## amorphous HfO2 with 6.7 OH per nm², reaction [C7H17NO2Si]H* + Hf(NMe2)4 → [C7H17NO2Si]Hf(NMe2)3* + HNMe2 (Hf(NMe2)4 = tetrakis(dimethylamido)hafnium) at a full inhibitor layer of (3-aminopropyl)triethoxysilane (bound by APTES + H* → SiC7H18NO2* + C2H6O; 1.7 per nm²), 1.19 nm² cell, gas at 10 Pa
transition-state theory on r2SCAN+rVV10 results
remark: not checked against measurements; one patch of a glass that a learned potential made; with estimated vibrations
Arrhenius activation energy of the reaction from the adsorbed state (250 °C): 0.61 eV
log10 of the prefactor of the reaction from the adsorbed state in s⁻¹ (250 °C): 12.1
log10 of the rate constant of the reaction from the adsorbed state in s⁻¹ (250 °C): 6.2
log10 of the reaction probability per collision (250 °C): -6.4